First-principles data

We ran HSE06 hybrid DFT on a neutral Si vacancy (site 6 of 6) in Sn3Si11 (space group I-4m2) (28-atom cell, Sn-rich) (remark: doubtful: it includes the strain energy of another functional's geometry) and found that its defect formation energy is 4.04 eV.
We ran HSE06 hybrid DFT on a neutral Cu vacancy (site 3 of 3) in Sc3Cu2Zn (space group P-3m1) (36-atom cell, from the pure elements) (remark: doubtful: it includes the strain energy of another functional's geometry) and found that its defect formation energy is 1.41 eV.
When a neutral vacant In site (site 2 of 4) in trigonal In4Ga2Se5S (space group No. 156) (36-atom cell, from the pure elements) is calculated with r2SCAN+D3(BJ), the defect formation energy is 2.64 eV.
When a neutral vacant As site in tetragonal UAsS (space group No. 139) (30-atom cell, from the pure elements) is calculated with HSE06 hybrid DFT (remark: doubtful: it includes the strain energy of another functional's geometry), the defect formation energy is 0.76 eV.
When a neutral Ti antisite on the Sb site (site 2 of 2) in monoclinic Ti11Sb5 (space group No. 5) (32-atom cell, Sb-rich) is calculated with r2SCAN meta-GGA, the defect formation energy is 2.71 eV.
We ran rMS-RPBEl on a neutral vacant C site (site 3 of 4) in orthorhombic ZrSi2C3 (space group No. 25) (48-atom cell, from the pure elements) (remark: doubtful: it includes the strain energy of another functional's geometry) and found that its defect formation energy is -0.18 eV.
When a neutral vacant Pd site (site 1 of 4) in tetragonal Mg2TaPd9 (space group No. 123) (24-atom cell, from the pure elements) is calculated with PET-OMAD-S (machine-learned potential), the defect formation energy is 2.03 eV.
When a neutral Pb-on-S antisite in Pb6S2SeTe3 (space group C2/m) (36-atom cell, from the pure elements) is calculated with HSE06 hybrid DFT (remark: doubtful: it includes the strain energy of another functional's geometry), the defect formation energy is 2.68 eV.
We ran PET-OMat-S (machine-learned potential) on the neutral Tl self-interstitial in monoclinic TlGe3SbTe5 (space group No. 8) (30-atom cell, from the pure elements) and found that its defect formation energy is 0.75 eV.
When a neutral vacant In site (site 5 of 5) in trigonal In5GaP4Sb2 (space group No. 156) (36-atom cell, from the pure elements) is calculated with MACE-MPA-0 (machine-learned potential), the defect formation energy is 1.04 eV.
When the neutral Ca self-interstitial in trigonal Ca2CdI6 (space group No. 162) (27-atom cell, from the pure elements) is calculated with MACE-MPA-0+D3(BJ) (machine-learned potential), the defect formation energy is -1.24 eV.
When the neutral H interstitial in cubic ZrIn6 (space group No. 225) (28-atom cell, In-rich) is calculated with r2SCAN+rVV10, the defect formation energy is 0.61 eV.